{"formula": "a-In-Ga-O (cation ratio In:Ga = 1:5)", "case": "Ga atom (neighbours O at 1.80, 1.83, 1.86 and 2.05 Å; nearest metal In at 3.02 Å; 2.29 Å from the defect) at an O vacancy (charge +2; the missing O was bonded to 1 In and 2 Ga; nearest metals Ga at 1.7 Å, Ga at 2.3 Å, In at 2.5 Å, Ga at 3.0 Å and Ga at 3.2 Å)", "xc": "HSE06 on r2SCAN geometries", "remark": "such values missed their lab check; a learned potential made the glass", "⁷¹Ga quadrupolar coupling constant C_Q [MHz]": 29.8, "EFG asymmetry parameter η": 0.69}